Task: estimate the r2SCAN+rVV10 result for BaEuMgAs₂ in Cmc2₁.
Answer: formation energy from the elements -1.3 eV/atom